First-principles data

With DFT-r2SCAN, we obtain for MgGa5Al (P4/mmm) an interband ε2 (0.5 eV) of 128, an interband ε2 (0.75 eV) of 96, an interband ε2 (1 eV) of 55, an interband ε2 (1.25 eV) of 38, an interband ε2 (1.5 eV) of 48 and an interband ε2 (2 eV) of 34.
With DFT-HSE06, we obtain for potassium hexafluoropalladate(IV) (K₂PdF₆) (P3̄m1) a theoretical least direct gap of 4.40 eV and a theoretical band gap with spin-orbit coupling of 4.38 eV.